DFT results

Calculations on the Oᵢ-Nᵢ complex in 4H-carborundum in P6₃mc, hexagonal (4H polytype, charge +2, spin 1/2, about Cs symmetry, nucleus: Si with 4 C at 1.85 to 1.90 Å, 2.77 Å from the atom with the most spin, mean of 2 alike) with r²SCAN on HSE06 geometries yield an integrated spin magnetization in the atom's Voronoi volume of 0.036 electrons.
With r²SCAN + T-matrix and Boltzmann transport, we obtain for the Feᵢ defect in carbon in Fd3̄m, cubic (q = +1, 1 unpaired spin, defect density 1e20 cm⁻³, without phonon-carrier scattering) (remark: this method missed its lab check on dopants that give free carriers; leaves out scattering by the defect's spin or reorientation) an avg. phonon-defect relaxation rate 1/τ_def (f = 4 THz) of 3.5 ns⁻¹, an avg. phonon-defect relaxation rate 1/τ_def (f = 6 THz) of 41 ns⁻¹, an avg. phonon-defect relaxation rate 1/τ_def (f = 8 THz) of 510 ns⁻¹, an avg. phonon-defect relaxation rate 1/τ_def (f = 12 THz) of 190 ns⁻¹, an avg. phonon-defect relaxation rate 1/τ_def (f = 16 THz) of 220 ns⁻¹ and an avg. phonon-defect relaxation rate 1/τ_def (f = 24 THz) of 210 ns⁻¹.
Calculations on the gas-phase reaction Al(CH3CH(CH2)CH3)2Br → Al(CH3CH(CH2)CH3)(CH3)Br + CH3CHCH2 with RPBE//PBE0-D3(BJ) (remark: not checked against measurements) yield a ΔHr(T = 298 K) of 37.8 kJ/mol.
With rev-vdW-DF2, we obtain for the band of the scissor of NH2 bonded to Si (5 modes per cell) at the reacting site before the step Mo(CO)6 → Mo(CO)5* + CO on β-Si3N4(0001) with 6.0 NH2 and 6.0 NH per nm² (1.5 nm² cell) (remark: not checked against measurements) an IR intensity per cell with the field normal to the surface of 140 km/mol.
With DD-PBE0, we obtain for interstitial O in amorphous In-Ga-Zn oxide (In:Ga:Zn = 5:1:3) (at a site where it rests at charge 0 as a peroxide ion, with O bonded to In at 2.15 Å, In at 2.15 Å, Ga at 2.33 Å, and O bonded to Ga at 1.91 Å, In at 2.51 Å) (remark: a learned potential made the glass; not checked against measurements, and a related check on crystals missed; a single hole may be bound too weakly; one site in one model) a correlation energy U of -0.61 eV.
Calculations on an adatom of Bi on free-standing monolayer h-BN with r²SCAN+rVV10 with spin–orbit coupling (remark: the conduction band edge is a weakly bound state; its spin or shape changed in this method; such values missed their lab check) yield a (0/+) defect level below the bottom of the conduction band of 5.04 eV.
With PBE0-D3(BJ)/SMD//B3LYP-D4 with 12 explicit outer waters, we obtain for the aqueous equilibrium [AsO2(OH)2]⁻ + H3PO4 ⇌ [As(HPO4)(OH)4]⁻ (ligand, in any protonation state: phosphate) (remark: not checked against measurements, and ωB97M-V/SMD's mean absolute error on binding constants is 1.8 log units) a log10 equilibrium constant (25 °C) of -8.7.
With HSE06 ΔSCF, we obtain for an O atom (bonded to 1 H at 0.97 Å, 2 Ga at 1.87 to 2.27 Å and 1 Zn at 2.17 Å; bonded to the added H; 5.0 Å into the amorphous InGaZnO4 from the interface) at interstitial H (charge +1; 5.0 Å into the amorphous InGaZnO4 from the interface) in a stack of amorphous SiO2 on amorphous InGaZnO4 (model 2) (remark: atoms' shifts narrowly missed their lab check; one small model of the interface; includes a wider rearrangement of the stack) a ΔEB(O 1s) referenced to the average line position inside the a-InGaZnO₄ layer without the defect of 1.76 eV.
Calculations on the homogeneous gas-phase protolytic reaction between TaBr₅ and HI producing TaBr₄I and HBr with transition-state theory with Eckart tunneling on ωB97M-V//ωB97X-D3(BJ) (remark: this method missed its lab check on rates) yield a log₁₀[k∞(100 °C)/(cm³ molec⁻¹ s⁻¹)] of -17.7, a log₁₀[k∞(200 °C)/(cm³ molec⁻¹ s⁻¹)] of -16.8, a log₁₀[k∞(300 °C)/(cm³ molec⁻¹ s⁻¹)] of -16.1 and a log₁₀[k∞(400 °C)/(cm³ molec⁻¹ s⁻¹)] of -15.7.
Calculations on an O atom (bonded to 1 In and 3 Zn; 3.50 Å from the defect) at interstitial H (charge +1; as a hydroxyl; nearest metals Zn at 2.4 Å, In at 2.8 Å, Zn at 2.8 Å, Zn at 2.8 Å and In at 2.9 Å) in amorphous In-Zn oxide (In:Zn = 1:5) with HSE06 on r²SCAN geometries (remark: such values missed their lab check; a learned potential made the glass; includes a lasting rearrangement of the glass) yield a ¹⁷O NMR quadrupolar coupling parameter C_Q of 5.38 MHz.
With r²SCAN+rVV10, we obtain for RuCp2 adsorbed on bare β-Ga2O3(010) (coverage 0.73 per nm², intact) (remark: not checked against measurements; the surface is metastable, as it has a lower form) an Ead (negative values indicate attraction to the surface) of -1.26 eV.
Calculations on Ce-substituted polar orthorhombic ZrO₂ (6.25% of cation sites) with plane-by-plane dopant filling of adjacent cation planes normal to the Pca2_1 c axis (Zr₃₀Ce₂O₆₄ supercell, cell shape and volume relaxed to zero stress) with DFT (PBEsol) (remark: not checked against measurements) yield an average high-frequency dielectric constant ε∞ of 5.67.
Calculations on 1L MoS₂, oxygen-for-sulfur substitution, 2.9 atoms/nm² (A = 1.40 nm² per surface cell) with r²SCAN+rVV10 (remark: from a provisional projection) yield an avg. ICOHP (Mo–S back bonds, intact), before modification, surface Mo binding 1 added O of -3.46 eV and a final-state average ICOHP of the unbroken back bonds to S of surface Mo atoms having 1 added O neighbours of -3.44 eV.
With transition-state theory on rev-vdW-DF2//r²SCAN+rVV10, we obtain for the reaction MoCl5 → MoCl4* + Cl* at a full inhibitor layer of butylphosphonic acid (bound by BuPO3H2 → PC4H10O3* + ½ H2; 5.6 per nm²), less one molecule per cell, on clean TiN(100) (supercell area 1.78 nm², p_gas = 10 Pa) (remark: not checked against measurements; an unconfirmed saddle; each molecule is taken to wait as the bound ion; the adsorbed precursor is ionized, so this holds only at about one per cell; with estimated vibrations) a kB T² d ln k/dT for the reaction from the adsorbed state at 400 °C of 0.88 eV, a log10 of the rate constant from the adsorbed state in s⁻¹ at 400 °C of 4.2 and a log10 of the site-normalized forward reaction rate in s⁻¹ at 400 °C, treating the reaction as irreversible of -0.2.
Calculations on vacancy-assisted Mo migration in RuTi in Pm3̄m, cubic (on the Ru sublattice, in a pair with one Ru vacancy) with r2SCAN meta-GGA (remark: not checked against measurements; an upper bound; activation energies built on it missed their lab check) yield a migration barrier in all three dimensions of 4.22 eV and a maximum saddle-point energy of the dopant-moving jumps, with the lowest dopant–vacancy pair as zero of 3.79 eV.
Calculations on a surface Hf atom (bonded to 6 O, and to O of the adsorbate; 1.1 Å below the adsorbate-free surface's top heavy atom) beside intact adsorbed N2O on HfO₂(1̄11) (monoclinic, clean surface) (θ = 0.76 nm⁻²) with r²SCAN+rVV10 yield a smallest bonded Hf–O distance of 2.03 Å, a longest Hf–O bond of 2.26 Å and a bond length between surface Hf and adsorbate O of 2.49 Å.
Calculations on an O atom (bonded to 2 In and 2 Zn; 3.58 Å from the defect) at an O vacancy (charge +2; the missing O was bonded to 1 In and 3 Zn; nearest metals Zn at 2.2 Å, Zn at 2.6 Å, In at 2.7 Å, Zn at 2.7 Å and Zn at 3.3 Å) in amorphous In-Ga-Zn oxide (In:Ga:Zn = 3:1:1) with r2SCAN meta-GGA (remark: such values missed their lab check; a learned potential made the glass; the sign means little, as η is near 1) yield a ¹⁷O NMR quadrupolar coupling parameter C_Q of -1.60 MHz and an asymmetry parameter of the nuclear quadrupole interaction of 0.95.
With transition-state theory on r²SCAN+rVV10, we obtain for (cyclopentadienyl)tris(dimethylamido)hafnium adsorbed on a full inhibitor layer of butanoic acid (bound by nPrCOOH → C4H7O2* + ½ H2; 6.3 per nm²), less one molecule per cell, on clean Ru(0001) surface (supercell area 1.57 nm², p_gas = 10 Pa) (remark: not checked against measurements; with estimated vibrations) a log10(equilibrium coverage) of the molecularly adsorbed species at 250 °C, as a fraction of sites and with reactions neglected of -9.7.
Calculations on rock-salt MgO with 1 Be for Mg in 16 formula units ((111) film at +2% biaxial strain, space group Cm, pseudocubic axes a ≤ b ≤ c, single domain at 0 K and fixed strain) with r²SCAN+rVV10 with PBEsol's Born charges and ε∞ (remark: this method missed its lab check; r2SCAN+rVV10 misses the rise in permittivity seen in real (Be,Mg)O films) yield a lowest principal static k-value of 10.2, a principal static dielectric constant ε2 (ε1 ≤ ε2 ≤ ε3) of 10.5 and a maximum principal static relative permittivity of 10.7.
Calculations on the Na_Zr defect in ordered Hf₀.₅Zr₀.₅O₂ in P1̄, triclinic (alloy with an ordered atomic arrangement) with DD-RSH-CAM (remark: a further charge may be stable) yield a most positive stable charge state of 1 e and a lowest stable charge state q of -3 e.
With B2GP-PLYP-D3(BJ)//ωB97X-D3(BJ), we obtain for gaseous Ga(NHMe)3 (name: tris(methylamido)gallium) an IE_v of 8.08 eV.
Calculations on a C atom (in C7H5CoO2; bonded to O and Co) of reacted CoCp(CO)2 (inserted into a surface Si-Si bond) on Si(100)-(2×1), with one F on each dimer atom (coverage 0.85 per nm²) with r²SCAN ΔSCF on r²SCAN+rVV10 geometries (remark: its lab check passed, but had no case like this; other products may be lower; less sure, as electrons probably drifted into a level that the hole pulls down) yield a C 1s core-level binding energy (CLBE, from the surface's pre-adsorption vacuum level, aligned to one measured peak) of 292.31 eV.
Calculations on a Si atom (bonded to 2 O at 1.57 to 1.65 Å and 2 C at 1.87 Å; 0.8 Å into the 3C-SiC from the interface) in a stack of SiO2 on 3C-SiC(001) with r²SCAN ΔSCF on HSE06 geometries (remark: atoms' shifts narrowly missed their lab check; one small model of the interface; the frozen core made Si's shifts 12% too large in test molecules) yield a core-level Si 2p binding-energy shift (relative to the mean line inside the 3C-SiC) of 0.97 eV.
Calculations on a Xe atom (in FXe; bonded to F, and to O of the surface) of reacted XeF2 (split into FHOXe (with OH from the slab, with no bond to the surface) and F (on Si)) on α-cristobalite SiO₂(101) surface with 4.9 single silanol groups per nm² (θ = 0.61 nm⁻²) with r²SCAN on r²SCAN+rVV10 geometries (remark: other products may be lower; less sure, as electrons probably drifted into a level that the hole pulls down) yield a q_Bader(Xe) with the core hole (hole charge included) of 1.53 e and a screening electrons gained by the adsorbate with the core hole (Bader count, which overstates charge transfer) of 0.38.
Calculations on ruthenium monoaluminide in Pm3̄m, cubic (under uniaxial tension along [111], all other stress components relaxed) with r2SCAN meta-GGA (remark: run without spin, though a magnetic state lies lower at the highest stress) yield a σ_true at 1% tensile strain of 3.20 GPa, a σ_true at 2.5% tensile strain of 7.44 GPa, a σ_true at 5% tensile strain of 13.3 GPa, a σ_true at 7.5% tensile strain of 17.7 GPa, a σ_true at 10% tensile strain of 21.0 GPa and a σ_true at 12.5% tensile strain of 23.1 GPa.
Calculations on an O atom (of a hydroxyl; neighbours Zn at 2.01 Å (which has 4 O), Ga at 2.09 Å (5 O), In at 2.25 Å (6 O); H at 0.990 Å; 0.99 Å from the defect) at interstitial H (charge -1; as a hydroxyl; nearest metals Zn at 2.4 Å, Ga at 2.4 Å, Ga at 2.5 Å, Ga at 2.6 Å and In at 2.7 Å) in low-density a-InGaZnO₄ (ρ = 5.53 g/cm³) with HSE06 ΔSCF on r²SCAN geometries (remark: a learned potential made the glass; metals trap two of the electrons, and in HSE06 such forms are almost never as stable as charge +1; includes a lasting rearrangement of the glass; without the cell's charged background, about 0.2 eV higher per unit of positive charge) yield an EB(O 1s) − ⟨EB(O 1s, defect-free film)⟩ of 0.98 eV.
Calculations on the reaction NH3 → NH2* + H* (dissociative adsorption) on Mo(110) clean surface (lateral cell area of 1.12 nm²) with transition-state theory on r²SCAN+rVV10 (remark: this method missed its lab check on barriers) yield a log10[k(100 °C)/s⁻¹], starting from the adsorbed state of 4.0, a log10[k(200 °C)/s⁻¹], starting from the adsorbed state of 5.7, a log10[k(300 °C)/s⁻¹], starting from the adsorbed state of 6.8 and a log10[k(400 °C)/s⁻¹], starting from the adsorbed state of 7.6.
With harmonic transition-state theory on r²SCAN+rVV10//rev-vdW-DF2, we obtain for CH₂CH(ads) → CH₂C(ads) + H(ads) on Si-terminated tetragonal WSi₂(112) (remark: the same calculation in rev-vdW-DF2 missed its lab check on barriers; the barrier may be too low, as DFT didn't follow the whole path) a log10(kf/s⁻¹) at 200 °C of 3.1, a log10(kf/s⁻¹) at 300 °C of 4.9 and a log10(kf/s⁻¹) at 400 °C of 6.1.
With ωB97M-V//ωB97X-D3(BJ), we obtain for the gas-phase ion-pair formation e⁻ + HfF3(NMe2) → HfF3⁺ + NMe2⁻ + e⁻ (remark: not checked against measurements) a thermochemical threshold at 0 K of 11.65 eV.
Calculations on H interstitial in amorphous In-Sn-Zn-O (In:Sn:Zn = 3:1:2) (defect charge +1, OH group bound through O to two In (2.16, 2.41 Å) and one Zn (2.17 Å), next-nearest O at 1.73 Å from H) with r2SCAN meta-GGA (remark: a learned potential made the glass; this method's wavenumbers just missed their lab check) yield a ν_O-H (harmonic) of 3312 cm-1, a bond length d(O-H) of 0.983 Å and a H Bader charge of 0.60 e.
Calculations on SiMe3Cl adsorbed on fluorinated monoclinic ZrO2(-111), with 18.0 F per nm² (undissociated, 0.75 molecules/nm²) with ωB97M-V//r²SCAN+rVV10 (remark: not checked against measurements; the surface is metastable, as it has a lower form; a bond of the surface opens) yield an Ead (negative values indicate attraction to the surface) of -0.70 eV.
Calculations on the removal of one oxygen atom from an isolated TeOBr molecule to leave TeBr with ωB97M-V//ωB97X-D3(BJ) (remark: not checked against measurements) yield a D_0 of 3.38 eV.